## NaCdPSe4 in No. 82
r²SCAN+rVV10 results
average volume per atom: 29.7 Å3/atom

## Cs2Sr2NpS6 in No. 12
r²SCAN+rVV10 results
average volume per atom: 33.1 Å3/atom

## BaMg6Cd2 in P4/mmm
r2SCAN meta-GGA results
average volume per atom: 26.3 Å3/atom

## KFeCr2O8 in No. 147
r²SCAN+U results
average volume per atom: 14.6 Å3/atom

## SrGe3 in No. 139
r2SCAN meta-GGA results
average volume per atom: 22.8 Å3/atom

## Ag2MgFeF7 in No. 74
r²SCAN+U results
average volume per atom: 13.2 Å3/atom

## MgTaPt2 in No. 123
r2SCAN meta-GGA results
average volume per atom: 15.8 Å3/atom

## InGa2Sn2 in No. 127
r2SCAN meta-GGA results
average volume per atom: 23.8 Å3/atom

## SrNbF6 in No. 166
r2SCAN meta-GGA results
average volume per atom: 21.2 Å3/atom

## BaPdZn6 in P4/mmm
r2SCAN meta-GGA results
average volume per atom: 19.9 Å3/atom

## BaTe6 in P21/m
r²SCAN+rVV10 results
average volume per atom: 36.4 Å3/atom

## SrEuH2I2 in No. 99
r²SCAN+rVV10 results
average volume per atom: 25.3 Å3/atom